r2SCAN+rVV10 gives LiCuO2 [C2/m, No. 12] a γ (most stable face and termination) of 0.29 J m-2.

DFT (r2SCAN) predicts that Fe4GeAs3Te4 [P1] has a B0 of 109 GPa.